Simulation summary

HSE run on Ag2HgSiSe4 (I-42m) (remark: doubtful: it includes the strain energy of another functional's geometry) finished: formation energy = -0.4 eV per atom
HSE run on ordered Hg0.4Zn0.6Se (R3m) (remark: doubtful: it includes the strain energy of another functional's geometry) finished: formation energy = -0.6 eV per atom
MS-B86bl run on W17O47 (P2/m) (remark: doubtful: it includes the strain energy of another functional's geometry) finished: formation energy = -1.9 eV per atom
MACE-MPA-0 (machine-learned potential) run on Ti4Ir2Si3Ge (Amm2) finished: formation energy = -0.8 eV per atom
DFT-LDA run on MgAl2GeO6 (R-3) finished: formation energy = -2.9 eV per atom
r²SCAN run on Sn7Ge4Si (P3m1) finished: formation energy = 0.1 eV per atom
r²SCAN run on Zn5SnS5Se (Pm) (remark: doubtful: it includes the strain energy of another functional's geometry) finished: formation energy = -0.8 eV per atom
SevenNet-l3i5 (machine-learned potential) run on V3S5Se (P3m1) (remark: doubtful: it includes the strain energy of another functional's geometry) finished: formation energy = -0.8 eV per atom
GGA-PBEsol run on NbMoB2 (Amm2) finished: formation energy = -0.7 eV per atom
PET-MAD-S 1.6 (machine-learned potential) run on cubic perovskite potassium trifluoromagnesate finished: formation energy = -3.6 eV per atom
MACE-MPA-0 (machine-learned potential) run on TiZrCr (Imma) finished: formation energy = 0.0 eV per atom
r²SCAN run on BaCa3O12 (C2) finished: formation energy = -1.6 eV per atom